Y substituting for U in USi3 (space group Pm-3m) (1 in 8) was studied in PBEsol+U, where its average DOS within approximately ±0.4 eV of the Fermi level equals 0.803 states/eV per atom. intermetallic Ag3CuIn (space group No. 62) was studied in DFT-LDA, where its average DOS within approximately ±0.4 eV of the Fermi level equals 0.272 states/eV per atom. Hf2Ge (hafnium germanide) (space group No. 140) was studied in DFT (PBEsol), where its average DOS within approximately ±0.4 eV of the Fermi level equals 0.439 states/eV per atom. Within DFT (PBEsol), a neutral Ta vacancy in Ta2Ni9Al (space group P4/mmm) (48-atom cell) is found to have an average DOS within approximately ±0.4 eV of the Fermi level of 0.370 states/eV per atom. Within TM, VMo4Si10 (vanadium molybdenum silicide) (space group No. 139) is found to have an average DOS within approximately ±0.4 eV of the Fermi level of 0.209 states/eV per atom. Within HSE06 hybrid DFT, Ba3Ta2TiO9 (barium tantalum titanium oxide) (space group No. 164) is found to have an average DOS within approximately ±0.4 eV of the Fermi level of 0.214 states/eV per atom. Within HSE06 hybrid DFT, La2Pt3AgSi4 (lanthanum platinum silver silicide) (space group No. 115) is found to have an average DOS within approximately ±0.4 eV of the Fermi level of 0.336 states/eV per atom. Within DFT (PBEsol), Si_Ga (site 2 of 3) in intermetallic MgAg2Ga5 (space group No. 55) (substitution level 1/20) is found to have an average DOS within approximately ±0.4 eV of the Fermi level of 0.326 states/eV per atom.